Computed values

crystal  space group  case  functional  remark  result
PbP7(011) slab  P2_1/c, No. 14  P termination above Pb, from the bulk band edges  DFT-r2SCAN  -  electron affinity 3.62 eV
Ti3O5(001) slab  C2/m, No. 12  O termination above Ti  r2SCAN+U  -  tensile surface stress averaged over directions -0.3 N/m
KAgO  I4/mmm, No. 139  O self-interstitial  DD-RSH-CAM  -  transition level above valence band (0/-1) 2.08 eV; transition level below conduction band (0/-1) 2.17 eV
BaLa2ZnS5(102) slab  I4/mcm, No. 140  La termination above S  DFT-r2SCAN  -  surface energy 0.63 J/m2
Cd2Si(P2O7)2(100) slab  C2/c, No. 15  Cd termination above O, from the bulk band edges  DFT-HSE06  -  ionization energy 8.31 eV
orthorhombic ZnSiN2  -  Li on the Zn site  DD-RSH-CAM  further charges may be stable  emission width at 300 K (electron capture at charge 0) 0.68 eV
V0.5Bi1.5Te3  R-3m, No. 166  randomly mixed alloy  r2SCAN+rVV10  -  volume 32.7 Å³/atom
Mg6SeS5  C2/m  interstitial Mg, in the growth that favours it most  r2SCAN with HSE06 band edges  further charges may be stable  formation energy with Fermi level at valence band top (charge +2) -1.76 eV; formation energy with Fermi level at valence band top (charge +1) 1.23 eV
Sb2S3  C2/m, No. 12  S-on-Sb antisite, site 4i at 0.13 0 0.49  r2SCAN+rVV10 with HSE06 band edges  -  transition level above valence band (+1/-1) 0.61 eV; transition level below conduction band (+1/-1) 1.00 eV
Sc4Co7Ge6  Im-3m  (110) surface, ending in 2 Co over 2 Ge  DFT-r2SCAN  -  work function 4.42 eV
zinc-blende ZnS  -  S-on-Zn antisite  DD-RSH-CAM  -  transition level above valence band (-1/-2) 2.86 eV; transition level below conduction band (-1/-2) 1.23 eV
m-ZrO2  -  defect pair of an O-site vacancy and H in an interstitial position  DFT-r2SCAN  the atom fills the vacancy  binding energy (positive if they attract) (v_O(0) + H_i(+1) → v_O–H_i(+1)) 2.76 eV; binding energy (positive if they attract) (v_O(+1) + H_i(-1) → v_O–H_i(0)) 1.82 eV